First-principles data

Co2NbSc2 (space group Immm) | r2SCAN | d ln μ/d ln V of the magnetic moment μ: 10.9 | bulk modulus −V(∂P/∂V): 112 GPa
RuMgCa2O6 (space group P2_1/c) | r2SCAN | d ln μ/d ln V of the magnetic moment μ: 0.07 | bulk modulus −V(∂P/∂V): 148 GPa
RuMnSrGe2 (space group I-4m2) | r2SCAN | d ln μ/d ln V of the magnetic moment μ: 0.56 | bulk modulus −V(∂P/∂V): 74.5 GPa
ScMn2Al10 (space group Cmcm) | r2SCAN | d ln μ/d ln V of the magnetic moment μ: 2.34 | bulk modulus −V(∂P/∂V): 92.6 GPa
Ti2Sr2Sb2OF2 (space group I4/mmm) | r2SCAN | d ln μ/d ln V of the magnetic moment μ: 1.41 | bulk modulus −V(∂P/∂V): 68.2 GPa
Co8CrHf3 (space group R3m) | r2SCAN | d ln μ/d ln V of the magnetic moment μ: 1.18 | bulk modulus −V(∂P/∂V): 176 GPa
Al2VNb (space group P4/mmm) | r2SCAN | d ln μ/d ln V of the magnetic moment μ: 2.79 | bulk modulus −V(∂P/∂V): 143 GPa
RhCo3Sc4 (space group Pmmm) | r2SCAN | d ln μ/d ln V of the magnetic moment μ: 1.92 | bulk modulus −V(∂P/∂V): 110 GPa
Co6Si2B (space group P-62m) | r2SCAN | d ln μ/d ln V of the magnetic moment μ: 1.10 | bulk modulus −V(∂P/∂V): 226 GPa
Zr4CoCuAs2 (space group Pm) | r2SCAN | d ln μ/d ln V of the magnetic moment μ: 2.93 | bulk modulus −V(∂P/∂V): 140 GPa
FeNiRh4Al2 (space group P4/mmm) | r2SCAN | d ln μ/d ln V of the magnetic moment μ: 0.45 | bulk modulus −V(∂P/∂V): 218 GPa
Cu3CoZr4 (space group Pmm2) | r2SCAN | d ln μ/d ln V of the magnetic moment μ: 2.03 | bulk modulus −V(∂P/∂V): 126 GPa
Ga2CuIr2FeTi2 (space group P-4m2) | r2SCAN | d ln μ/d ln V of the magnetic moment μ: 2.36 | bulk modulus −V(∂P/∂V): 191 GPa
FeCu3Al4 (space group P4/mmm) | r2SCAN | d ln μ/d ln V of the magnetic moment μ: 6.45 | bulk modulus −V(∂P/∂V): 135 GPa
V2NbO7 (space group Pa-3) | r²SCAN+U | d ln μ/d ln V of the magnetic moment μ: 0.55 | bulk modulus −V(∂P/∂V): 87.1 GPa
Pt2CoFe (space group Cmmm) | r2SCAN | d ln μ/d ln V of the magnetic moment μ: 0.38 | bulk modulus −V(∂P/∂V): 222 GPa
Fe8Mo3Ti (space group P3m1) | r2SCAN | d ln μ/d ln V of the magnetic moment μ: 1.10 | bulk modulus −V(∂P/∂V): 183 GPa
NiPdAg (space group P4/nmm) | r2SCAN | d ln μ/d ln V of the magnetic moment μ: 0.72 | bulk modulus −V(∂P/∂V): 149 GPa
SmCr2B6 (space group Immm) | r2SCAN (remark: 4f moments left out) | d ln μ/d ln V of the magnetic moment μ: 5.75 | bulk modulus −V(∂P/∂V): 202 GPa
TaCoRh (space group P63/mmc) | r2SCAN | d ln μ/d ln V of the magnetic moment μ: 3.25 | bulk modulus −V(∂P/∂V): 250 GPa
Y3La (space group Cmcm) | r2SCAN | d ln μ/d ln V of the magnetic moment μ: 1.73 | bulk modulus −V(∂P/∂V): 34.5 GPa
Cr3B2 (space group P4/mbm) | r2SCAN | d ln μ/d ln V of the magnetic moment μ: 10.0 | bulk modulus −V(∂P/∂V): 246 GPa
La2Sb (space group I4/mmm) | r²SCAN+rVV10 | d ln μ/d ln V of the magnetic moment μ: 2.30 | bulk modulus −V(∂P/∂V): 55.0 GPa
A-site-ordered perovskite Ru4Cu3CaO12 | r2SCAN | d ln μ/d ln V of the magnetic moment μ: 0.85 | bulk modulus −V(∂P/∂V): 237 GPa